Calculated properties

wolfram (W) in Im3̄m, O atom adsorption on the (110) surface, unreconstructed, with the step along [1-11], on the vicinal (5 4 -1) surface with terraces 11.6 Å wide, one O per 8.2 Å of step, with O at the step, bonded to 2 W of the step's edge by DFT-PBEsol (remark: not checked against measurements) => energy relative to its best terrace site -0.28 eV
metallic rhodium (Rh) in Fm3̄m, N atom adsorption on the (111) surface, unreconstructed, with the B step (close-packed, with a triangular microfacet), on the vicinal (332) surface with terraces 12.3 Å wide, one N per 8.0 Å of step, with N at the step, in an hcp hollow, bonded to 1 Rh of the step's edge and 2 Rh of the terrace by RPBE on rescaled PBEsol geometries (remark: not checked against measurements; a single point with large forces left, so relaxing it would change the energy) => energy relative to its best terrace site 0.10 eV
cobalt metal (Co) in Fm3̄m, O atom adsorption on the (111) surface, unreconstructed, with the B step (close-packed, with a triangular microfacet), on the vicinal (332) surface with terraces 11.3 Å wide, one O per 7.3 Å of step, with O in the terrace's middle, in an fcc hollow, bonded to 3 Co of the terrace by r²SCAN+rVV10 on rescaled PBEsol geometries (remark: not checked against measurements; a single point with large forces left, so relaxing it would change the energy) => energy relative to its best terrace site 0.03 eV